Computed values

Calculations on tetragonal ZrRu4Zn2Ge (P4/mmm) with DFT-r2SCAN yield an interband part of Im ε(ω) at a photon energy of 0.5 eV of 95, an interband part of Im ε(ω) at a photon energy of 0.75 eV of 44, an interband part of Im ε(ω) at a photon energy of 1 eV of 31, an interband part of Im ε(ω) at a photon energy of 1.25 eV of 22, an interband part of Im ε(ω) at a photon energy of 1.5 eV of 16 and an interband part of Im ε(ω) at a photon energy of 2 eV of 12.

With DFT-r2SCAN, we obtain for orthorhombic PdPt3Ge2 (Pmc21) an interband part of Im ε(ω) at a photon energy of 0.5 eV of 30, an interband part of Im ε(ω) at a photon energy of 0.75 eV of 25, an interband part of Im ε(ω) at a photon energy of 1 eV of 34, an interband part of Im ε(ω) at a photon energy of 1.25 eV of 30, an interband part of Im ε(ω) at a photon energy of 1.5 eV of 29 and an interband part of Im ε(ω) at a photon energy of 2 eV of 22.